Simulation summary

| formula | space group | case | experiment | functional | remark | result |
|---|---|---|---|---|---|---|
| Heusler Co₂FeIn | - | (110) surface plane, 8.3 Å thick | - | PBEsol | - | mean distance to the nearest neighbour 2.435 Å; distance between the film's outermost nuclei 7.077 Å; shortest distance between two atoms 2.364 Å |
| O₆Si₂Sn | C2 | antimony incorporated on the tin sublattice, 1-in-4 replacement | - | PBEsol | doubtful | substitution energy 1.60 eV |
| Co₂Fe₃Ni | P3̄m1 | (112̄0) surface plane, 8.0 Å thick | - | PBE | - | magnetic moment 2.13 μB per atom |
| HfN₂TiZr₂ | Amm2 | neutral vacancy on the titanium sublattice, 24-atom supercell | - | PBE | - | mean outward shift of the defect site's first shell of neighbours 0.080 Å; largest shift of a host atom 0.165 Å |
| dicalcium germanide (Ca₂Ge) | I4/mmm | sodium incorporated on the calcium sublattice, (001)-oriented, in-plane biaxial strain of +1.5%, 1 of 16 sites doped | - | PBE | - | largest spin moment on one atom 0.037 μB |
| magnesium tin nitride (MgSnN₂) | P3m1 | (112̄0) surface plane, 5.2 Å thick | - | vdW-DF2 | - | electron affinity 5.00 eV |
| ClHNa₂ | R3̄m | (112̄0) surface plane, 5.6 Å thick | - | HSE06@PBE | - | calculated smallest direct gap 4.014 eV |
| Ge₂Si₂TaTi | C2 | - | - | WC | - | density of states within about 0.2 eV of the Fermi level 0.301 states/eV per atom |
| zinc metasilicate (ZnSiO₃) | C2/m | - | ZnSiO3 (ilmenite): bulk modulus = 216 GPa (K' assumed 4, static compression XRD) | PBE | - | bulk modulus 165 GPa |
| GeSb₂SeTe₃ | - | 2D form | - | PBEsol | - | lattice constant a 4.129 Å; height between the outermost atoms 10.62 Å |
| GaSe₈Ta₄ | F4̄3m | (001) surface plane, 5.2 Å thick | - | PBEsol | - | density of states within about 0.2 eV of the Fermi level 0.648 states/eV per atom |
| RuIrNiCu | Pmm2 | - | - | PBE | - | density of states within about 0.2 eV of the Fermi level 1.017 states/eV per atom; mean Fermi velocity 2.999 10⁵ m/s; shear modulus (Hill average) 109.9 GPa; Young's modulus (Hill average) 285.8 GPa; Poisson's ratio (Hill average) 0.300; longitudinal speed of sound in a polycrystal 5.369 km/s |